Computed values

Task: estimate the HSE06 result for amorphous gallium zinc oxide (5:1 Ga:Zn) with one O replaced by F (at an O site originally bonded to Ga at 1.84 Å, Ga at 1.88 Å, Ga at 1.90 Å) (remark: a learned potential made the glass; not checked against measurements; one site in one model).
Answer: ΔE_rxn of O vacancy filling (½F₂ reference, charge 0 → +1, EF = EC, negative when favored) -3.92 eV and ΔE_rxn of O vacancy filling (½F₂ reference, charge +2 → +1, EF = EC, negative when favored) -5.39 eV